First-principles data

Cu2NiSiO5 (space group No. 12) by PET-OMat-S (machine-learned potential) -> Hill shear modulus 43.09 GPa, isotropic Young's modulus in the Voigt–Reuss–Hill (VRH) scheme 114.9 GPa, Poisson's ratio (Voigt–Reuss–Hill average) 0.333, isotropic aggregate VP 6.075 km/s, transverse sound velocity vt of the polycrystalline aggregate 3.038 km/s, Debye temperature ΘD from the average sound velocity 448.1 K
Ag2In (space group No. 187), Al-on-In substitution (Al(In)) (site 1 of 3), substituted fraction x = 1/16 by DFT (PBEsol) (remark: doubtful) -> average DOS within approximately ±0.4 eV of the Fermi level 0.250 states/eV per atom
Zr4AlN2 (space group Cmcm) by HSE06 hybrid DFT -> ΔHf -1.26 eV atom⁻¹
A15 Ta3Au, Na-on-Au substitution (Na(Au)), substituted fraction x = 1/8 by BEEF-vdW -> average DOS within approximately ±0.4 eV of the Fermi level 1.120 states/eV per atom
RbKZrCl6 (space group No. 82) by SCAN+rVV10 (remark: doubtful) -> electron effective mass m* 2.14 mₑ
rock-salt YP, Te-on-P substitution (Te(P)), substituted fraction x = 1/16 by WC -> average DOS within approximately ±0.4 eV of the Fermi level 0.132 states/eV per atom
Zr5BN4 (space group I4/m), Hf substituting for Zr (next to 1 B and 5 N), 1 in 15 by DFT (PBEsol) -> substitutional energy 0.02 eV
Ni7B3 (space group No. 186), neutral Ni vacancy defect (v(Ni)) (site 3 of 3), supercell of 40 atoms by r2SCAN meta-GGA -> maximum atomic displacement in the host lattice 0.186 Å
Hf3In (space group No. 194) by HSE06 hybrid DFT -> calculated bandgap energy 0.00 eV
Ag2In6Sn (space group No. 8), neutral C interstitial defect (C(i)), vs. pure elements, 27 atoms/cell by mBEEF (remark: doubtful: it includes the strain energy of another functional's geometry) -> E_form 2.80 eV
MgSnN2 (space group No. 33), vanadium-on-Sn substitution, substituted fraction x = 1/8 by AM05+U -> net spin magnetisation per cell 1 μB, largest atomic spin magnetic moment 0.986 μB
Sr3SeTe2 (space group C2/m), S substituting for Se, 1 in 5 by HSE06 hybrid DFT -> calculated largest gap near EF 2.527 eV, calculated highest occupied to lowest unoccupied eigenvalue gap 2.527 eV
Mg2Y3Au2AgIn (space group No. 8), Cu-on-Au substitution (Cu(Au)), substituted fraction x = 1/6 by WC -> average DOS within approximately ±0.4 eV of the Fermi level 0.686 states/eV per atom
AgCuAl3 (space group No. 164) by EAM (force field) -> C11 30.17 GPa, C12 116.5 GPa, C13 59.83 GPa, C33 64.30 GPa, C44 -8.16 GPa
Ti2Mo2Ru (space group I4/mmm), (110) surface, 4.4 Å film by rev-vdW-DF2 -> average DOS within approximately ±0.2 eV of the Fermi level 1.188 states/eV per atom
Mg2ZrIr3 (space group Cmmm) by DFT-LDA -> calculated bandgap energy 0.00 eV
TiCo2Ni3Al4 (space group No. 99) by DFT-LDA -> average DOS within approximately ±0.4 eV of the Fermi level 0.666 states/eV per atom
Y6NiBr10 (space group No. 2), (001) facet, film 8.3 angstroms in thickness by r2SCAN meta-GGA -> calculated smallest valence-to-conduction band gap at the same k-point 0.992 eV
Ti2Bi (space group No. 139) by PET-MAD-S 1.6 (machine-learned potential) -> V/N 20.6 A^3/atom
LaPtSn2 (space group No. 11) by HSE12s -> average DOS within approximately ±0.4 eV of the Fermi level 0.308 states/eV per atom
Cs2Te3 (space group No. 36), (110) facet, film 6.9 angstroms in thickness by DFT (PBEsol) -> E_surf 0.17 J m⁻²
CsLiHgSe2 (space group No. 67), Cu-on-Hg substitution (Cu(Hg)), substituted fraction x = 1/6 by HSE06 hybrid DFT (remark: doubtful: it includes the strain energy of another functional's geometry) -> substitutional energy 1.18 eV
PdNi5 (space group P-6m2), (11-20) surface, 7.6 Å film by r2SCAN meta-GGA -> average DOS within approximately ±0.2 eV of the Fermi level 0.977 states/eV per atom, spin polarisation near the Fermi level -70.66 %, largest atomic spin magnetic moment 1.009 μB
TiNbAl6 (space group No. 12) by PET-OMat-S (machine-learned potential) (remark: without LO-TO splitting) -> top zone-centre optical mode 342 cm⁻¹
ZrTi2MoN2 (space group No. 10), neutral H interstitial defect (H(i)), supercell of 24 atoms by OFR2 -> average DOS within approximately ±0.4 eV of the Fermi level 0.460 states/eV per atom
Pb5S3SeTe (space group Imm2), neutral Se interstitial, 30-atom cell, from the pure elements by HSE06 hybrid DFT (remark: doubtful: it includes the strain energy of another functional's geometry) -> E_form 1.09 eV
ordered SrMg0.5Zn0.5, (110) thin film, ~14 Å thick, indexed on the ordered crystal's axes, outermost Zn replaced by Hg by HSE06 hybrid DFT -> calculated bandgap energy 0.00 eV
La4RuZn3 (space group Fmmm) by r2SCAN meta-GGA -> average DOS within approximately ±0.4 eV of the Fermi level 0.716 states/eV per atom
MgGa2Te4 (space group No. 121), (101) facet, film 10.7 angstroms in thickness by HSE06 hybrid DFT -> ionization potential (IP) 5.90 eV
Ti2TaCo3 (space group No. 74), (001) facet, film 5.9 angstroms in thickness by HSE06 hybrid DFT -> calculated bandgap energy 0.00 eV
Ag9Cu9Al16In2 (space group Cm), far pair by TM -> average DOS within approximately ±0.4 eV of the Fermi level 0.306 states/eV per atom
ZrTiW2Si8 (space group No. 21), neutral Ti-on-Si antisite defect (Ti(Si)) (next to 5 Si, 1 Ti, 3 W and 1 Zr), vs. pure elements, 24 atoms/cell by PET-OMAD-S (machine-learned potential) -> E_form 0.55 eV